Compound  Symmetry  Theory  Result
B7AsP6  P3m1, No. 156  HSE06  theoretical direct band gap 3.17 eV; theoretical energy gap including spin-orbit interaction 1.33 eV
LiHfPd  P4/nmm, No. 129  r2SCAN  cell volume per atom 17.1 Å³ per atom
NaSr3SiS3  I-43m, No. 217  r2SCAN  ΔEf -1.80 eV/atom
SrRuSn4  I4/mcm, No. 140  r2SCAN  ρ 6.86 g/cm³; energy relative to the most stable decomposition products 80 meV atom⁻¹; cohesive energy per atom 3.79 eV/atom; density of states at the Fermi level 0.34 per eV per atom
(001)-oriented Na2Th2Ir5Si5 surface  P4/nmm, No. 129  r2SCAN+rVV10  electron work function 2.94 eV
KWTe2  P-1, No. 2  HSE06  theoretical energy band gap 0.95 eV
Mg2CdZnS4  I-42m, No. 121  HSE06  theoretical direct band gap 3.47 eV; theoretical energy gap including spin-orbit interaction 3.45 eV
Pb31TeSe32  Cm, No. 8  HSEsol  ρ 8.27 g/cm³; energy relative to the most stable decomposition products 29 meV atom⁻¹